Calculated properties

| Crystal | Case | Theory | Remark | Result |
|---|---|---|---|---|
| the gas-phase oxidative addition IrCp + CH4 → IrH(CH3)Cp | - | PBE0-D3(BJ)//ωB97X-D3(BJ) | the same calculation in ωB97M-V missed its lab check on transition metals' reaction enthalpies; strong spin-orbit coupling is left out | reaction enthalpy at 298 K -211.3 kJ/mol |
| amorphous indium gallium zinc oxide with an atomic ratio of In:Ga:Zn = 10:1:1 | In atom (bonded to 4 O; 3.79 Å from the defect) at interstitial H (charge +1; as a hydroxyl; nearest metals In at 2.4 Å, In at 2.6 Å, In at 2.7 Å, In at 2.8 Å and In at 3.1 Å) | DFT (r2SCAN) | such values missed their lab check, which had only other elements; a learned potential made the glass | quadrupole coupling C_Q of ¹¹⁵In -216 MHz; field-gradient asymmetry η 0.70 |
| TaF4(NH3) + F channel of gas-phase TaF5(NH3) dissociation | - | CCSD(T)//ωB97X-D3(BJ) | not checked against measurements | bond dissociation energy at 0 K 6.36 eV |
| amorphous HfO2 on amorphous InGa3Zn2O8 | O atom (bonded to 2 Ga at 1.81 to 1.89 Å and 1 Zn at 1.92 Å; 3.8 Å from the defect's centre; 5.7 Å into the amorphous InGa3Zn2O8 from the other interface) at an O vacancy with added 2 H (charge +2; 5.9 Å into the amorphous InGa3Zn2O8 from the interface) in a stack | PBEsol ΔSCF on HSE06 geometries | atoms' shifts narrowly missed their lab check; one small model of the interface; includes a wider rearrangement of the stack; atoms move off their sites; the passivant doesn't stay bonded at the defect | core-level O 1s binding-energy shift (relative to the same atom without the defect) -0.19 eV; initial-state part of the O 1s shift (relative to the same atom without the defect) -0.33 eV; final-state (screening) part of the O 1s shift (relative to the same atom without the defect) 0.14 eV |
| bare Ir(111) | ordered monolayer of the phosphonic acid C11H25O4P (R-PO(OH)2 → RPO3H* + ½ H2, R = 11-hydroxyundecyl) | optB88-vdW on rev-vdW-DF2 geometries | this kind of calculation missed its lab check | packing density with the lowest energy per molecule (out of 3.93, 4.49 and 5.24) 3.93 molecules/nm² |
| uncovered (111) face of copper | intact adsorbed NbF5, 1.14 nm⁻² coverage | r2SCAN on r2SCAN+rVV10 geometries | - | work function with the adsorbate 5.14 eV |
| hydroxylated m-ZrO2(-111) slab with 4.5 bridge-bonded OH per nm² of surface | surface Zr atom (bonded to 6 O, and to Br of the adsorbate; 1.6 Å below the adsorbate-free surface's top heavy atom) beside intact adsorbed HBr, 0.75 nm⁻² coverage | HSE06 ΔSCF on r2SCAN+rVV10 geometries | its lab check passed, but had no case like this; its calibration, in a metal, may not carry over; at best metastable, as a reacted form is lower; less sure for a transition metal in a compound | core-level Zr 3d5/2 binding energy (from the vacuum level of the adsorbate-free surface, calibrated to one measured line) 185.90 eV |
| O vacancy with added NH near the interface of SiO2 on the polar faces of GaN | 0.7 Å deep in a-SiO2 on Ga-face GaN (0001), interface 1 | hybrid DFT (HSE06) | one site in one model; not checked against measurements | passivation reaction energy (negative if exothermic) exchanging atoms with N2 molecules and H2 molecules (Fermi level at mid-gap of GaN) -2.51 eV; passivation reaction energy (negative if exothermic) from NH3, releasing H2 (Fermi level at mid-gap of GaN) -1.40 eV |
| interstitial O near the interface of orthorhombic HfO2(100) on amorphous SiO2 | 0.1 Å into the orthorhombic HfO2 from interface 1, bonded to 1 Hf + 1 O at charge +1, bonded to 1 Hf + 1 Si at charge -2, Fermi level at the VBM of orthorhombic HfO2, against O2 molecules | hybrid DFT (HSE06) | one site in one model; not checked against measurements | formation energy (charge +1) -0.81 eV; formation energy (charge 0) 0.94 eV; formation energy (charge -1) 3.75 eV; formation energy (charge -2) 5.28 eV |
| AlN | carbon-titanium pair (CN–TiAl), charge -1, spin 1/2, about Cs symmetry, nucleus: Ti with 1 C at 1.93 Å and 3 N at 2.02 to 2.10 Å, part of the defect and with the most spin | r2SCAN on HSE06 geometries | transition-metal guests' couplings missed their lab check; the orbital term is left out, and may be large; in a test radical the isotropic part was over 25% off the all-electron value | axial ⁴⁷Ti hyperfine coupling b (A∥ = a + 2b) 13.8 MHz |
| pristine β-Si3N4(0001) | surface N atom (bonded to H and 2 Si; 0.3 Å below the adsorbate-free surface's top heavy atom) beside reacted HfCp(NMe2)3 (split into C11H22HfN3 (on N and Si) and H (on N)), 0.67 nm⁻² coverage | r2SCAN+rVV10 | the surface is metastable, as it has a lower form; other products may be lower | bond length N-H 1.01 Å; shortest bond length N-Si 1.65 Å; longest bond length N-Si 1.78 Å |
| amorphous indium gallium zinc oxide with an atomic ratio of In:Ga:Zn = 2:3:1 | In atom (with a share of the trapped electrons; neighbours O at 2.12, 2.12, 2.13 and 2.16 Å; nearest metal Ga at 3.07 Å; 2.04 Å from the defect) at an O vacancy (charge 0; the missing O was bonded to 2 In and 2 Ga; nearest metals Ga at 1.6 Å, In at 2.0 Å, In at 2.2 Å, Ga at 2.2 Å and Zn at 3.5 Å) | HSE06 ΔSCF on r2SCAN geometries | not checked against measurements; a learned potential made the glass | core-level In 3d binding-energy shift (relative to its element's mean in the defect-free film) -0.23 eV |
| a-InGaZnO4 at a low density of 4.75 g/cm³ | O atom (bonded to 2 In and 1 Ga; 3.92 Å from the defect) at an O vacancy (charge +2; the missing O was bonded to 3 In and 1 Ga; nearest metals In at 2.0 Å, In at 2.2 Å, Ga at 2.4 Å, In at 2.8 Å and Zn at 3.6 Å) | DFT (r2SCAN) | such values missed their lab check; a learned potential made the glass; includes a lasting rearrangement of the glass | quadrupole coupling C_Q of ¹⁷O 5.03 MHz; field-gradient asymmetry η 0.49 |
| a-Ga-Zn-O (cation ratio Ga:Zn = 2:1) | O atom (of a hydroxyl; neighbours Ga at 1.85 Å (which has 4 O), Ga at 1.87 Å (4 O); H at 1.053 Å; 1.05 Å from the defect) at interstitial H (charge +1; as a hydroxyl; nearest metals Ga at 2.2 Å, Ga at 2.4 Å, Ga at 2.6 Å, Ga at 3.1 Å and Zn at 3.3 Å), 1 eV line broadening, absolute energy scale set by the measured peak of ZnO | r2SCAN with half a core hole | such values missed their lab check; a learned potential made the glass | onset of the O K-edge absorption (where the cross-section reaches 0.25 Mb) 534.05 eV; centroid of the O K-edge absorption (over 528 to 548 eV) 540.72 eV; peak energy of the O K-edge absorption (1st of 3 peaks) 538.1 eV; peak energy of the O K-edge absorption (2nd of 3 peaks) 540.3 eV; peak energy of the O K-edge absorption (3rd of 3 peaks) 542.0 eV |
| bare Mo(110) | reaction AlMe2(OiPr) → AlMe(OiPr)* + Me* (dissociative adsorption), 1.12 nm² cell | r2SCAN+rVV10 | this method missed its lab check on barriers; a higher saddle may lie on the way; the saddle covers only a later part of the step; the saddle covers only part of the step | reverse barrier 0.31 eV |
| Al2O3 (amorphous, bare surface) | C atom (in C2H5S; bonded to 3 H and C) of reacted EtSH (split into C2H5S (on Al) and H (on O)), 0.90 nm⁻² coverage | HSE06 ΔSCF on r2SCAN+rVV10 geometries | its lab check passed, but had no case like this; one small patch, and a learned potential made the glass; other products may be lower | core-level C 1s binding energy (from the vacuum level of the adsorbate-free surface, calibrated to one measured line) 289.78 eV |